orthorhombic Rb2FeO4 [Cmcm], spins alternating (001) planes by AM05 → magnetization M 0.00 μ_B/atom
orthorhombic VPd4Au3 [Fmmm], -3% biaxial strain in the (001) plane by DFT (r2SCAN) → magnetization M 0.00 μ_B/atom